CoAl (cobalt monoaluminide) (Pm-3m), equitriaxial tensile stress state by RPBE → hydrostatic tensile stress (at 0.8% mean linear strain) 3.85 GPa, hydrostatic tensile stress (at 2% mean linear strain) 8.86 GPa, hydrostatic tensile stress (at 4% mean linear strain) 15.4 GPa, hydrostatic tensile stress (at 6% mean linear strain) 20.1 GPa, hydrostatic tensile stress (at 8% mean linear strain) 23.7 GPa, hydrostatic tensile stress (at 10% mean linear strain) 25.9 GPa
WC (tungsten monocarbide) (P-6m2), WC-type structure, under hydrostatic tension by r2SCAN → hydrostatic tensile stress (at 0.8% mean linear strain) 9.17 GPa, hydrostatic tensile stress (at 2% mean linear strain) 21.1 GPa, hydrostatic tensile stress (at 4% mean linear strain) 36.9 GPa, hydrostatic tensile stress (at 6% mean linear strain) 48.4 GPa, hydrostatic tensile stress (at 8% mean linear strain) 56.5 GPa, hydrostatic tensile stress (at 10% mean linear strain) 61.8 GPa
Co (cobalt metal) (P6_3/mmc), equitriaxial tensile stress state by RPBE (remark: past the first instability in PBEsol) → hydrostatic tensile stress (at 20% mean linear strain) 26.8 GPa
GaSb (F-43m), in hydrostatic tension by PBEsol → hydrostatic tensile stress (at 0.8% mean linear strain) 1.17 GPa, hydrostatic tensile stress (at 2% mean linear strain) 2.67 GPa, hydrostatic tensile stress (at 4% mean linear strain) 4.58 GPa, hydrostatic tensile stress (at 6% mean linear strain) 5.92 GPa, hydrostatic tensile stress (at 8% mean linear strain) 6.83 GPa, hydrostatic tensile stress (at 10% mean linear strain) 7.39 GPa